DFT results

The (101) surface of Al2SbP (I-42d) (ending in half a plane of Al over Sb) was studied in r2SCAN+rVV10, where its energy of the lowest unoccupied surface state below the CBM equals 0.46 eV and its mean of the two principal surface stresses (tension positive) equals 1.6 N/m. Within r2SCAN+rVV10 with HSE06 band edges, the point defect Cr_Ge in cubic K4GeSe4 (P-43n) (Wyckoff site 2a, (x, y, z) = (0, 0, 0), atomic chemical potentials minimizing the defect formation energy) is found to have an energy of defect formation with the Fermi level at the gap centre of 0.03 eV. a (001)-oriented tetragonal BaMgSi surface (P4/nmm) (outermost layer Ba, subsurface Si) was studied in r2SCAN, where its E_vac − EF equals 1.58 eV. orthorhombic Ba4SeS3 (Cmmm) was studied in r2SCAN+rVV10 with HSE06 band edges, where its Fermi-level limit for hole doping measured upward from the top of the valence band equals -0.13 eV and its depth of the n-type pinning level below EC equals -1.51 eV. Within PBE0, the v_Zn–H_i pair in monoclinic InGaZnO4 (P2/m) (ordered mixed crystal) (remark: the host may rearrange around v_Zn–H_i(+1); the host may rearrange around v_Zn(0)) is found to have a binding energy of the complex for v_Zn[0] + H_i[+] ⇌ (v_Zn-H_i)[+] (energy cost of separating the pair) of 1.70 eV. Within r2SCAN, a (100)-oriented monoclinic SmTiO3Cl surface (C2/m) (outermost layer O, subsurface TiCl) is found to have a specific surface energy of 0.59 J m-2. Within r2SCAN+rVV10 with HSE06 band edges, In vacancy in InAsS3 (Cmc21) (remark: further charges may be stable) is found to have a transition level ε(2+/3−) measured from the VBM of 0.47 eV and a transition level ε(2+/3−) measured down from the CBM of 1.03 eV. The (010) surface of C7H3AgN2O6 (P21/c) (ending in O over ON, from the bulk band edges) was studied in HSE06, where its electron affinity χ equals 4.76 eV. The (111) surface of Mo3Pd2N (P4132) (ending in Pd over Mo3N and, on the other side, ending in 3 Pd over 3 Mo) was studied in r2SCAN, where its mean surface energy γ equals 2.55 J m-2 and its directionally averaged mean tensile surface stress f equals 3.0 N/m. a (201)-oriented orthorhombic Sc4Bi3Te surface (Cmmm) (outermost layer Sc4Bi3Te, subsurface Sc4Bi3Te) was studied in r2SCAN+rVV10, where its specific surface energy equals 0.61 J m-2. Within r2SCAN with HSE06 band edges, the point defect v_Al in spinel ZnAl2S4 (at the defect's most favorable μ limit) (remark: further charges may be stable) is found to have an energy of defect formation with the Fermi level at the gap centre of 2.79 eV. Within r2SCAN, a (001)-oriented orthorhombic Ba2PtO3 surface (Immm) (outermost layer O, subsurface Ba, from the bulk band edges) is found to have an electron affinity χ of 1.43 eV. The (100) surface of SnGe2O6 (C2/c) (ending in O over O and Ge and, on the other side, ending in O over Sn) was studied in r2SCAN, where its mean surface energy γ equals 0.81 J m-2, its offset of occupied surface levels above the VB edge equals 0.56 eV, its energy of the lowest unoccupied surface state below the CBM equals 0.23 eV and its directionally averaged mean tensile surface stress f equals 1.7 N/m. The point defect Hf_i in triclinic Y4Hf3O12 (P-1) was studied in r2SCAN with HSE06 band edges (remark: further charges may be stable), where its transition level ε(4+/2+) measured from the VBM equals 4.33 eV, its transition level ε(4+/2+) measured down from the CBM equals 1.79 eV, its transition level ε(2+/+) measured from the VBM equals 4.81 eV, its transition level ε(2+/+) measured down from the CBM equals 1.31 eV, its transition level ε(+/0) measured from the VBM equals 5.11 eV and its transition level ε(+/0) measured down from the CBM equals 1.01 eV. The (10-1) facet of monoclinic Zn2(BO3)(OH) (P2_1) (outermost layer OH, subsurface Zn, from the bulk band edges) was studied in r2SCAN, where its electron affinity χ equals 2.05 eV. Within r2SCAN+rVV10 with HSE06 band edges, the point defect Se_Te in orthorhombic Cd2ZnTe2Se (Cmc2_1) (at the defect's most favorable μ limit) is found to have an energy of defect formation with the Fermi level at the gap centre of 0.02 eV.